Simulation summary

## AuCo$_{2}$Ta$_{2}$ [P4/mbm, no. 127]
r2SCAN meta-GGA results
rigidity modulus: 102 GPa
elastic modulus (E): 265 GPa
Poisson ratio (ν): 0.29
density: 15.4 g/cc
incompressibility K: 213 GPa
universal anisotropy index A^U: 0.08